compound, space group, case, functional, remark, result
(001) orthorhombic K2Pd3Te4 surface, "Fmmm, No. 69", 13.5 Å slab, PBEsol, -, electron affinity 3.11 eV
ZrIr2Si, -, "(001) thin film, film thickness ~10 Å, plane indexed on the ordered lattice, Co replacing the outermost Ir atoms", MS-PBEl, -, density of states within about 0.2 eV of the Fermi level 0.535 states/eV per atom; spin polarisation near the Fermi level -28.22 %; largest spin moment on one atom 1.178 μB
monoclinic BiSb3S6, "P21/m, No. 11", -, r2SCAN, -, mean electron mass 0.30 m_e
(110) orthorhombic Ni2AgCu5 surface, "Pmm2, No. 25", 6.2 Å slab, r2SCAN, -, density of states within about 0.2 eV of the Fermi level 0.551 states/eV per atom
cubic Zr, "Fm-3m, No. 225", "point defect Ti(Zr), 1 in every 27 substituted", LDA, doubtful: it includes the strain energy of another functional's geometry, substitution energy 0.28 eV
orthorhombic YLu2AlLa12O4, "Pmm2, No. 25", -, HSE06, -, calculated band gap 0.00 eV
(001) orthorhombic Ba2IrO3 surface, "Immm, No. 71", 13.3 Å slab, HSE03, -, calculated band gap 0.00 eV
triclinic Zr3S, "P1, No. 1", "point defect V(Zr)× (13-fold site), S-rich limit, 32-atom supercell", MACE-MPA-0 (machine-learned potential), -, defect formation energy 0.50 eV